Yb3LuO4Cl4 (Pm) | B3LYP (remark: doubtful: it includes the strain energy of another functional's geometry) | energy of mixing ΔE_mix (reference states: YbOCl and LuOCl, both in space group R-3m) -0.003 meV per atom
YbLuO2Cl2 (P2/m) | rev-vdW-DF2 | energy of mixing ΔE_mix (reference states: YbOCl and LuOCl, both in space group R-3m) -0.087 meV per atom